crystal & symmetry & case & method & remark & result & measured \\
\hline
Cd2Sn2BiAs3 & C2 & - & PBEsol & - & min. optical phonon freq. at Γ (imag. as negative) 31.38 cm^-1 & - \\
TiBiS2 & P-6m2 & - & PET-OMat-S (machine-learned potential) & - & min. optical phonon freq. at Γ (imag. as negative) 45.30 cm^-1 & - \\
BaSrH3I & C2/m & on the lattice of BaSrH3Br & PBEsol & - & min. optical phonon freq. at Γ (imag. as negative) 57.25 cm^-1; one-third of the trace of the high-frequency dielectric tensor 5.204; orientationally averaged refractive index in the long-wavelength limit 2.281 & - \\
GaB3N3As & P3m1 & - & HSE12s & - & min. optical phonon freq. at Γ (imag. as negative) 117.7 cm^-1 & - \\
TaFeCoPb & F-43m & - & PBEsol & - & min. optical phonon freq. at Γ (imag. as negative) 126.5 cm^-1 & - \\
KTaN2 & I-42d & - & PBEsol & - & min. optical phonon freq. at Γ (imag. as negative) 79.38 cm^-1; one-third of the trace of the high-frequency dielectric tensor 5.634; directionally averaged lattice thermal conductivity κL at 300 K 2.347 W m⁻¹ K⁻¹; in-plane (⊥ c) lattice thermal conductivity at 300 K 2.553 W m⁻¹ K⁻¹; lattice thermal conductivity in the c direction at 300 K 1.935 W m⁻¹ K⁻¹; isotopically pure lattice thermal conductivity κ_pure at 300 K, averaged over x, y and z 2.351 W m⁻¹ K⁻¹ & - \\
AlB2N3 & Imm2 & - & r2SCAN & - & min. optical phonon freq. at Γ (imag. as negative) 367.7 cm^-1; directionally averaged lattice thermal conductivity κL at 300 K 145.3 W m⁻¹ K⁻¹; isotopically pure lattice thermal conductivity κ_pure at 300 K, averaged over x, y and z 154.6 W m⁻¹ K⁻¹ & - \\
FeAl & Imma & +3% biaxial strain in the (001) plane, other dimensions held & HSE06 & doubtful: it relaxed to a cell whose proportions differ from the given one's by over 8% & min. optical phonon freq. at Γ (imag. as negative) -66.77 cm^-1 & - \\
MoB3 & R-3m & +0.8% biaxial strain in the (0001) plane & PBEsol & - & min. optical phonon freq. at Γ (imag. as negative) 250.7 cm^-1 & - \\
Ru2CuNi & P4mm & - & PBEsol & - & min. optical phonon freq. at Γ (imag. as negative) 145.4 cm^-1; phonon-limited basal-plane resistivity at 300 K 13.87 micro-ohm cm; c-axis resistivity due to electron-phonon scattering at 300 K 20.03 micro-ohm cm; EPC constant λ 0.476; electron mean free path at 300 K 4.460 nm & - \\
α-SrSiO3 & C2/c & +2.4% biaxial strain in the (001) plane & r2SCAN & - & min. optical phonon freq. at Γ (imag. as negative) 84.80 cm^-1; one-third of the trace of the high-frequency dielectric tensor 2.605; orientationally averaged refractive index in the long-wavelength limit 1.614 & unstrained SrSiO3 (C2/c): refractive index 1.599 (at 589 nm, in the basal plane) \\
Co2N & Pnnm & +1.8% shear strain between [001] and [100] & HSE06 & - & min. optical phonon freq. at Γ (imag. as negative) 152.2 cm^-1 & - \\
Na4H4TeS3 & Cm & - & HSE06 & doubtful: two programs disagree under PBEsol & min. optical phonon freq. at Γ (imag. as negative) -250.7 cm^-1 & - \\
TiNH & F-43m & - & B1WC & doubtful & min. optical phonon freq. at Γ (imag. as negative) 21.77 cm^-1 & - \\
Nb3Co & Pm-3n & - & PBEsol & - & min. optical phonon freq. at Γ (imag. as negative) 118.9 cm^-1; EPC constant λ 0.421; electron mean free path at 300 K 4.501 nm & - \\
L12-ordered CoPt3 & - & +3.6% shear strain between [110] and [001] & PBEsol & - & min. optical phonon freq. at Γ (imag. as negative) 114.2 cm^-1 & - \\
CdNbPt2 & P4/mmm & - & SevenNet-0 (machine-learned potential) & - & min. optical phonon freq. at Γ (imag. as negative) 62.76 cm^-1 & - \\
ScMo2B4 & Immm & - & HSE06 & - & min. optical phonon freq. at Γ (imag. as negative) 205.7 cm^-1 & - \\
ScAl7N8 & P3m1 & - & r2SCAN & - & min. optical phonon freq. at Γ (imag. as negative) 68.50 cm^-1; directionally averaged lattice thermal conductivity κL at 300 K 112.2 W m⁻¹ K⁻¹; in-plane (⊥ c) lattice thermal conductivity at 300 K 148.2 W m⁻¹ K⁻¹; lattice thermal conductivity in the c direction at 300 K 40.32 W m⁻¹ K⁻¹; isotopically pure lattice thermal conductivity κ_pure at 300 K, averaged over x, y and z 112.4 W m⁻¹ K⁻¹ & - \\
As2S3 & Pnma & - & PET-OMat-S+D3(BJ) (machine-learned potential) & - & min. optical phonon freq. at Γ (imag. as negative) 15.43 cm^-1 & - \\
ZrAl3-type Pd3In & I4/mmm & +2% biaxial strain in the (100) plane & r2SCAN & - & min. optical phonon freq. at Γ (imag. as negative) 85.55 cm^-1 & - \\
AgCuAl2Se4 & I-42m & - & HISS & - & min. optical phonon freq. at Γ (imag. as negative) 62.73 cm^-1 & - \\
CsRbAg2BrCl3 & Cm & - & HSE06 & - & min. optical phonon freq. at Γ (imag. as negative) 30.12 cm^-1 & - \\
Li2MgPbSe4 & I-4 & - & SevenNet-l3i5 (machine-learned potential) & - & min. optical phonon freq. at Γ (imag. as negative) 61.27 cm^-1 & - \\